First-principles data

PBEsol predicts that a Se atom occupying a Te lattice site (6-fold site) in Nb3Te4 (P63/m, no. 176) (1 out of 16) has a substitution energy E_sub of -0.77 eV.